Calculated properties

Pca2₁ Hf0.25Zr0.75O2 with 3.12% Sr on cation sites, compensated by vacancies on 1.56% of O sites, no applied stress, one quasirandom Zr24Hf7SrO63 supercell, single-domain homogeneous reversal by way of the T phase (P4_2/nmc); DFT (r2SCAN) (remark: the same calculation in r2SCAN+rVV10 missed its lab check; real films switch at far lower fields); ideal coercive field from the steepest point of the switching energy profile, forward 9.6 MV/cm; ideal coercive field from the steepest point of the switching energy profile, backward 5.9 MV/cm
polar orthorhombic (Pca21) Hf0.5Zr0.5O2 with Ca on 6.25% of the cation sites and Ta on 12.5% of the cation sites, stress-free, one quasi-random Hf13Zr13Ta4Ca2O64 cell, uniform polarization reversal with oxygen crossing the cation planes, through Pbcm; DFT (r2SCAN) (remark: the same calculation in r2SCAN+rVV10 missed its lab check; real films switch at far lower fields); ideal coercive field from the steepest point of the switching energy profile, forward 17.7 MV/cm; ideal coercive field from the steepest point of the switching energy profile, backward 21.3 MV/cm
Y–Gd co-doped polar o-phase ZrO2 (Pca2_1) with Y on 3.12% and Gd on 3.12% of cation sites, compensated by vacancies on 1.56% of O sites, 0 GPa, one Zr30YGdO63 quasirandom supercell, spatially uniform +P to −P switching, cross-plane oxygen motion through Pbcm; r²SCAN+rVV10 (remark: this method missed its lab check; real films switch at far lower fields); ideal coercive field from the steepest point of the switching energy profile, forward 15.0 MV/cm; ideal coercive field from the steepest point of the switching energy profile, backward 14.0 MV/cm
wurtzite-phase Al0.67Sc0.33N in which 2.08% of the anions are replaced by carbon and 2.08% by oxygen, cell relaxed to zero stress, single Al32Sc16CN46O SQS, all units switched together via the layered hexagonal phase; DFT (LDA) (remark: the same calculation in r2SCAN+rVV10 missed its lab check; real films switch at far lower fields); ideal coercive field from the steepest point of the switching energy profile, forward 8.4 MV/cm; ideal coercive field from the steepest point of the switching energy profile, backward 6.8 MV/cm
wurtzite Zn0.67Mg0.33O with Se on 2.08% of the anion sites, stress-free, one quasi-random Zn32Mg16O47Se cell, uniform polarization reversal through the layered hexagonal structure; r²SCAN+rVV10 (remark: this method missed its lab check; real films switch at far lower fields); ideal coercive field from the steepest point of the switching energy profile, forward 12.5 MV/cm; ideal coercive field from the steepest point of the switching energy profile, backward 11.4 MV/cm
Pca2₁ Hf0.5Zr0.5O2, (011)-oriented film at -1% epitaxial strain, biaxial, one Hf16Zr16O64 special quasirandom structure, uniform switching through the t-phase; DFT (r2SCAN) (remark: the same calculation in r2SCAN+rVV10 missed its lab check; real films switch at far lower fields); ideal coercive field from the steepest point of the switching energy profile, forward 13.6 MV/cm; ideal coercive field from the steepest point of the switching energy profile, backward 14.3 MV/cm
Pca2₁ Hf0.5Zr0.5O2 with 3.12% Mg on cation sites, compensated by vacancies on 1.56% of O sites, +1% biaxially strained (001) film, disorder represented by a single Zr16Hf15MgO63 SQS, concerted polarization flip via Pbcm as the oxygens pass between cations from one side of their plane to the other; DFT (r2SCAN) (remark: the same calculation in r2SCAN+rVV10 missed its lab check; real films switch at far lower fields); ideal coercive field from the steepest point of the switching energy profile, forward 16.4 MV/cm; ideal coercive field from the steepest point of the switching energy profile, backward 16.4 MV/cm
wurtzite Zn0.67Mg0.33O:Na (8.33% of cation sites) with compensating O vacancies (4.17% of O sites), cell relaxed to zero stress, single Zn28Mg16Na4O46 SQS, all units switched together via the layered hexagonal phase; r²SCAN+rVV10 (remark: this method missed its lab check; real films switch at far lower fields); ideal coercive field from the steepest point of the switching energy profile, forward 10.1 MV/cm; ideal coercive field from the steepest point of the switching energy profile, backward 9.9 MV/cm
wurtzite-structure GaN containing 8.33 at.% calcium and 8.33 at.% zirconium relative to total cations, film orientation (0001), biaxial strain -2%, one Ga40Ca4Zr4N48 SQS, switching path: uniform, via layered hexagonal; DFT (r2SCAN) (remark: the same calculation in r2SCAN+rVV10 missed its lab check; real films switch at far lower fields); ideal coercive field from the steepest point of the switching energy profile, forward 43.1 MV/cm; ideal coercive field from the steepest point of the switching energy profile, backward 42.9 MV/cm
Pca2₁ ZrO2 with 6.25% Sr on cation sites, compensated by vacancies on 3.12% of O sites, -2% biaxially strained (111) film, disorder represented by a single Zr30Sr2O62 SQS, concerted polarization flip via Pbcm as the oxygens pass between cations from one side of their plane to the other; DFT (LDA) (remark: the same calculation in r2SCAN+rVV10 missed its lab check; real films switch at far lower fields); ideal coercive field from the steepest point of the switching energy profile, forward 13.3 MV/cm; ideal coercive field from the steepest point of the switching energy profile, backward 15.9 MV/cm
Pca2₁ Hf0.5Zr0.5O2 with 3.12% Ba on cation sites, compensated by vacancies on 1.56% of O sites, film orientation (111), biaxial strain -1%, one Zr16Hf15BaO63 SQS, switching path: uniform, polar ↔ spacer layer swap; r²SCAN+rVV10 (remark: this method missed its lab check; real films switch at far lower fields); ideal coercive field from the steepest point of the switching energy profile, forward 11.6 MV/cm; ideal coercive field from the steepest point of the switching energy profile, backward 8.2 MV/cm
wurtzite GaN with Sr on 25% of the cation sites and Zr on 25% of the cation sites, stress-free, one quasi-random Ga24Sr12Zr12N48 cell, uniform polarization reversal through the layered hexagonal structure; r²SCAN+rVV10 (remark: this method missed its lab check; real films switch at far lower fields); ideal coercive field from the steepest point of the switching energy profile, forward 30.6 MV/cm; ideal coercive field from the steepest point of the switching energy profile, backward 21.8 MV/cm
cation–anion codoped Pca2₁ HfO2 (Y on 6.25% of cation sites, H on 3.12% of anion sites), no applied stress, one quasirandom Hf30Y2O62H2 supercell, single-domain homogeneous reversal by way of the T phase (P4_2/nmc); r²SCAN+rVV10 (remark: this method missed its lab check; real films switch at far lower fields); ideal coercive field from the steepest point of the switching energy profile, forward 16.3 MV/cm; ideal coercive field from the steepest point of the switching energy profile, backward 15.1 MV/cm
wurtzite-structure ZnO with 8.33% of its cation sites occupied by Cd, film orientation (0001), biaxial strain -1%, one Zn44Cd4O48 SQS, switching path: uniform, via layered hexagonal; DFT-PBEsol (remark: the same calculation in r2SCAN+rVV10 missed its lab check; real films switch at far lower fields); ideal coercive field from the steepest point of the switching energy profile, forward 34.2 MV/cm; ideal coercive field from the steepest point of the switching energy profile, backward 33.7 MV/cm
Pca2₁ Hf0.25Zr0.75O2 with 6.25% Ti on the cation sites, no applied stress, one quasirandom Zr23Hf7Ti2O64 supercell, single-domain homogeneous reversal by way of the T phase (P4_2/nmc); DFT-PBEsol (remark: the same calculation in r2SCAN+rVV10 missed its lab check; real films switch at far lower fields); ideal coercive field from the steepest point of the switching energy profile, forward 10.0 MV/cm; ideal coercive field from the steepest point of the switching energy profile, backward 11.4 MV/cm
Ca- and Nb-codoped o-HfO2 (Pca2₁), Ca at 3.12% and Nb at 6.25% of the cation sublattice, at zero stress, one Hf29Nb2CaO64 SQS realization, spatially uniform switching, roles of polar and spacer layers exchanged; DFT (LDA) (remark: the same calculation in r2SCAN+rVV10 missed its lab check; another path to the same state is lower; real films switch at far lower fields); ideal coercive field from the steepest point of the switching energy profile, forward 18.9 MV/cm; ideal coercive field from the steepest point of the switching energy profile, backward 18.6 MV/cm
polar orthorhombic (Pca21) Hf0.5Zr0.5O2 with Pr on 6.25% of the cation sites and compensating vacancies on 1.56% of the O sites, stress-free, one quasi-random Hf15Zr15Pr2O63 cell, uniform polarization reversal with oxygen crossing the cation planes, through Pbcm; DFT (r2SCAN) (remark: the same calculation in r2SCAN+rVV10 missed its lab check; real films switch at far lower fields); ideal coercive field from the steepest point of the switching energy profile, forward 17.5 MV/cm; ideal coercive field from the steepest point of the switching energy profile, backward 16.7 MV/cm
wurtzite BeO with Mg on 41.7% of the cation sites, stress-free, one quasi-random Be28Mg20O48 cell, uniform polarization reversal through the layered hexagonal structure; DFT-PBEsol (remark: the same calculation in r2SCAN+rVV10 missed its lab check; real films switch at far lower fields); ideal coercive field from the steepest point of the switching energy profile, forward 31.5 MV/cm; ideal coercive field from the steepest point of the switching energy profile, backward 37.8 MV/cm
Sc- and W-codoped o-ZrO2 (Pca2₁), Sc at 12.5% and W at 6.25% of the cation sublattice, no applied stress, one quasirandom Zr26Sc4W2O64 supercell, single-domain homogeneous reversal by way of the T phase (P4_2/nmc); DFT-PBEsol (remark: the same calculation in r2SCAN+rVV10 missed its lab check; real films switch at far lower fields); ideal coercive field from the steepest point of the switching energy profile, forward 8.8 MV/cm; ideal coercive field from the steepest point of the switching energy profile, backward 7.5 MV/cm
wurtzite ZnO doped with Ga (8.33% of cation sites), charge-compensated by cation vacancies (4.17% of cation sites), cell relaxed to zero stress, single Zn42Ga4O48 SQS, all units switched together via the layered hexagonal phase; r²SCAN+rVV10 (remark: this method missed its lab check; real films switch at far lower fields); ideal coercive field from the steepest point of the switching energy profile, forward 15.2 MV/cm; ideal coercive field from the steepest point of the switching energy profile, backward 14.0 MV/cm
wurtzite Al0.75Sc0.25N co-doped with Si on 2.08% of cation sites and C on 2.08% of anion sites, cell relaxed to zero stress, single Al35Sc12SiCN47 SQS, all units switched together via the layered hexagonal phase; DFT (LDA) (remark: the same calculation in r2SCAN+rVV10 missed its lab check; real films switch at far lower fields); ideal coercive field from the steepest point of the switching energy profile, forward 12.9 MV/cm; ideal coercive field from the steepest point of the switching energy profile, backward 12.2 MV/cm
polar orthorhombic (Pca21) Hf0.5Zr0.5O2 with Ce on 12.5% of the cation sites, (001) film at 0% biaxial strain, one quasi-random Hf14Zr14Ce4O64 cell, uniform polarization reversal through the tetragonal structure; r²SCAN+rVV10 (remark: this method missed its lab check; real films switch at far lower fields); ideal coercive field from the steepest point of the switching energy profile, forward 10.2 MV/cm; ideal coercive field from the steepest point of the switching energy profile, backward 9.6 MV/cm
wurtzite ZnO with Na on 8.33% of the cation sites and Al on 8.33% of the cation sites, stress-free, one quasi-random Zn40Na4Al4O48 cell, uniform polarization reversal through the layered hexagonal structure; DFT-PBEsol (remark: the same calculation in r2SCAN+rVV10 missed its lab check; real films switch at far lower fields); ideal coercive field from the steepest point of the switching energy profile, forward 16.0 MV/cm; ideal coercive field from the steepest point of the switching energy profile, backward 16.4 MV/cm
wurtzite-structure GaN containing 25 at.% calcium and 25 at.% tin relative to total cations, cell relaxed to zero stress, single Ga24Ca12Sn12N48 SQS, all units switched together via the layered hexagonal phase; DFT (r2SCAN) (remark: the same calculation in r2SCAN+rVV10 missed its lab check; real films switch at far lower fields); ideal coercive field from the steepest point of the switching energy profile, forward 24.9 MV/cm; ideal coercive field from the steepest point of the switching energy profile, backward 22.4 MV/cm
Pca2₁ ZrO2 with 6.25% La on cation sites, compensated by vacancies on 1.56% of O sites, (111)-oriented film at -1% epitaxial strain, biaxial, one Zr30La2O63 special quasirandom structure, uniform switching through the t-phase; DFT (r2SCAN) (remark: the same calculation in r2SCAN+rVV10 missed its lab check; real films switch at far lower fields); ideal coercive field from the steepest point of the switching energy profile, forward 8.8 MV/cm; ideal coercive field from the steepest point of the switching energy profile, backward 2.5 MV/cm
Pca2₁ HfO2 with 6.25% Er on cation sites, compensated by vacancies on 1.56% of O sites, (001)-oriented film at -2% epitaxial strain, biaxial, one Hf30Er2O63 special quasirandom structure, uniform switching through the t-phase; DFT (r2SCAN) (remark: the same calculation in r2SCAN+rVV10 missed its lab check; real films switch at far lower fields); ideal coercive field from the steepest point of the switching energy profile, forward 16.1 MV/cm; ideal coercive field from the steepest point of the switching energy profile, backward 11.6 MV/cm
La- and V-codoped o-HfO2 (Pca2₁), La at 3.12% and V at 3.12% of the cation sublattice, no applied stress, one quasirandom Hf30LaVO64 supercell, single-domain homogeneous reversal by way of the T phase (P4_2/nmc); r²SCAN+rVV10 (remark: this method missed its lab check; the tetragonal structure is distorted; real films switch at far lower fields); ideal coercive field from the steepest point of the switching energy profile, forward 17.8 MV/cm; ideal coercive field from the steepest point of the switching energy profile, backward 14.1 MV/cm
vacancy-compensated, anion-doped Pca2₁ Hf0.5Zr0.5O2 with N on 3.12% of anion sites and 1.56% of O sites empty, film orientation (111), biaxial strain -2%, one Hf16Zr16O61N2 SQS, switching path: uniform, polar ↔ spacer layer swap; DFT (LDA) (remark: the same calculation in r2SCAN+rVV10 missed its lab check; real films switch at far lower fields); ideal coercive field from the steepest point of the switching energy profile, forward 10.1 MV/cm; ideal coercive field from the steepest point of the switching energy profile, backward 6.3 MV/cm
polar orthorhombic (Pca21) HfO2 with La on 6.25% of the cation sites and compensating vacancies on 1.56% of the O sites, (001) film at -2% biaxial strain, one quasi-random Hf30La2O63 cell, uniform polarization reversal through the tetragonal structure; DFT (r2SCAN) (remark: the same calculation in r2SCAN+rVV10 missed its lab check; the tetragonal structure is distorted; real films switch at far lower fields); ideal coercive field from the steepest point of the switching energy profile, forward 22.1 MV/cm; ideal coercive field from the steepest point of the switching energy profile, backward 8.1 MV/cm
polar orthorhombic (Pca21) ZrO2, (011) film at -3% biaxial strain, uniform polarization reversal with the polar and spacer layers swapping roles; DFT (r2SCAN) (remark: the same calculation in r2SCAN+rVV10 missed its lab check; real films switch at far lower fields); ideal coercive field from the steepest point of the switching energy profile, forward 8.3 MV/cm; ideal coercive field from the steepest point of the switching energy profile, backward 8.3 MV/cm
Al- and Ta-codoped o-ZrO2 (Pca2₁), Al at 6.25% and Ta at 6.25% of the cation sublattice, -2% biaxially strained (001) film, disorder represented by a single Zr28Al2Ta2O64 SQS, concerted polarization flip via Pbcm as the oxygens pass between cations from one side of their plane to the other; r²SCAN+rVV10 (remark: this method missed its lab check; real films switch at far lower fields); ideal coercive field from the steepest point of the switching energy profile, forward 12.1 MV/cm; ideal coercive field from the steepest point of the switching energy profile, backward 13.2 MV/cm
vacancy-compensated, anion-doped Pca2₁ ZrO2 with N on 3.12% of anion sites and 1.56% of O sites empty, (001) film, 0% biaxial strain, Zr32O61N2 supercell, uniform polarization reversal via the tetragonal phase; DFT (LDA) (remark: the same calculation in r2SCAN+rVV10 missed its lab check; real films switch at far lower fields); ideal coercive field from the steepest point of the switching energy profile, forward 9.1 MV/cm; ideal coercive field from the steepest point of the switching energy profile, backward 6.3 MV/cm